Computed values

K4AuI2Cl [Imma, orthorhombic] by PET-OMAD-S (machine-learned potential) → transverse speed of sound in a polycrystal 1.346 km/s, elastic Debye temperature 133.2 K
Ag2CuInS4 [Aem2, orthorhombic] by PET-OMat-S (machine-learned potential) → transverse speed of sound in a polycrystal 1.460 km/s, elastic Debye temperature 174.8 K
Mg2Co3Ga [R-3m] by DFT (r2SCAN) → transverse speed of sound in a polycrystal 3.404 km/s, elastic Debye temperature 468.0 K
RbLiAg2Se2 [C2/m, monoclinic] by DFT-PBEsol → transverse speed of sound in a polycrystal 1.266 km/s, elastic Debye temperature 134.2 K